crystal; method; interface energy E_int [J/m2]
TiSi2/BeTe(001) Schottky contact; r2SCAN; 1.28
AuGa2 on In2AsP(110); r2SCAN; 0.611